Computed values

Calculations on VHf (P-6m2) with AM05 (remark: doubtful: it includes the strain energy of another functional's geometry) yield a formation enthalpy of 0.40 eV per atom. With PET-OMAD-S (machine-learned potential), we obtain for Sn5Si9 (R3m) a formation enthalpy of 0.16 eV per atom. Calculations on Au3RbO2 (P-3m1) with DFT-PBE yield a formation enthalpy of -0.42 eV per atom. With DFT-PBE, we obtain for GdCuSn (P63mc) a formation enthalpy of -0.60 eV per atom.